Computed values

r2SCAN on r2SCAN+rVV10 geometries gives the adsorbed product of the step O-HfCl3* + tBuOH → O-HfCl2(OtBu)* + HCl (earlier: HfCl4 binds at O-H and loses Cl as HCl) on α-cristobalite SiO2(101) with 4.9 Q³ silanols/nm² (coverage = 0.61/nm2) (remark: the product may have lower forms) a vacuum level with the adsorbate relative to that of the adsorbate-free surface of 0.08 eV.
r2SCAN on r2SCAN+rVV10 geometries gives reacted GeH4 (split into GeH3 (on Si) and H (on Si)) on clean Si(100)-p(2×2) surface with asymmetric dimers (coverage = 0.85/nm2) (remark: other products may be lower) a vacuum level with the adsorbate relative to that of the adsorbate-free surface of -0.18 eV.
r2SCAN on r2SCAN+rVV10 geometries predicts that intact adsorbed MeCHO on amorphous HfO2 with 6.7 OH per nm² (coverage 0.84 per nm²) (remark: one small patch, and a learned potential made the glass; a bond of the surface opens) has a vacuum level with the adsorbate relative to that of the adsorbate-free surface of 0.20 eV.
r2SCAN on r2SCAN+rVV10 geometries predicts that reacted SiH3Cl (split into SiH3 (on O) and Cl (on Al)) on bare α-Al2O3(0001) (coverage 0.73 per nm²) (remark: other products may be lower) has a vacuum level with the adsorbate relative to that of the adsorbate-free surface of 0.79 eV.